Computed values

Crystal	Case	Method	Remark	²⁵Mg A-tensor eigenvalue closest to zero [MHz]	Intermediate-magnitude principal value of the ²⁵Mg hyperfine tensor [MHz]	²⁵Mg HFC principal component Aii (largest in magnitude) [MHz]
B1 MgO	defect pair of a missing O atom and a missing O atom, charge +1, spin 1/2, about D2h symmetry, nucleus: Mg with 5 O at 2.03 to 2.10 Å, with the most spin, mean of 4 alike	HSE06 hybrid DFT	the isotropic part lacks core polarization	-9.55	-9.56	-13.2